C4H6O2S2 (P-1) | HSE06 | calculated direct band gap 3.78 eV
K2LiSb (potassium lithium antimonide) (Cmcm) | HSE06 | calculated direct band gap 1.62 eV